DFT results

r²SCAN with spin–orbit coupling predicts that Al$_2$RhCo (space group P4/mmm) has a magnetocrystalline anisotropy constant of 0.38 MJ/m³ and an anisotropy energy E$_{ani}$ of 0.12 meV per magnetic atom. r2SCAN meta-GGA predicts that Ir$_4$YSr (space group F-43m) has a zz component of the Ir electric-field-gradient tensor in its principal axis system of -21.1 ×10²¹ V/m², a η of the EFG at Ir of 0.00, an abs(C$_Q$) for Ir of 416 MHz and a highest ν$_{NQR}$(Ir) of 208 MHz. HSE06 with spin–orbit coupling predicts that holes in AuLaSb$_2$ (space group P4/nmm) has a thermoelectric power at 600 K and a carrier density of 1e+18 cm⁻³ of -21 uV/K, a thermoelectric power at 600 K and a carrier density of 1e+19 cm⁻³ of -21 uV/K and a thermoelectric power at 600 K and a carrier density of 1e+20 cm⁻³ of -23 uV/K. HSEsol predicts that Al$_4$W (space group Cm) has a net spin moment of 0.00 μB per atom. r2SCAN meta-GGA predicts that the 193Ir Mössbauer spectrum of Sc3Mg3IrGe2 (space group P-62m) has an Ir Mössbauer ΔE$_Q$ of 2.20 mm/s, a zz component of the Ir electric-field-gradient tensor in its principal axis system of 14.3 ×10²¹ V/m² and a η of the EFG at Ir of 0.00. r²SCAN+rVV10 with HSE06 band edges predicts that the HfO$_2$(101) [P4$_2$/nmc]/PbF$_2$(111) [Fm-3m] heterojunction (remark: this method missed its lab check) has a conduction band offset ΔE$_c$ (positive if lower in PbF$_2$) of 0.96 eV. HSE06 hybrid DFT predicts that the selenium vacancy (VSe) in Ga$_2$CuAsSe$_2$ (space group I-4m2) (remark: further charges may be stable) has a (0/2-) CTL above the VBM of 0.81 eV and a (0/2-) CTL below the CBM of 0.08 eV. r²SCAN+rVV10 shifted to the HSE06 gap predicts that AgRb$_2$BrCl$_6$ (space group I4/mmm) has an index of refraction at 589 nm of 2.05.